DFT results

A Ni interstitial defect in ordered Mg₀.₂₅Cd₀.₂₅Zn₀.₅Se [I4̄2m, No. 121] was studied in r²SCAN+rVV10, where its binding energy of an extra nickel atom to the host lattice equals -1.93 eV, its relaxation volume of one Ni interstitial equals 7.8 Å^3 and its net cell magnetic moment change ΔM for one added Ni atom equals 0.00 μ_B.